Within PBE0, silicon (Si) is found to have a calculated band gap of 1.9 eV. Measurements on Si (Fd-3m) find a band gap of 1.11 eV (cubic).
Within LDA, a neutral Y monovacancy in cubic YScFe4 (space group F-43m) (24-atom cell, from the pure elements) (remark: doubtful: it includes the strain energy of another functional's geometry) is found to have a formation energy of 3.7 eV.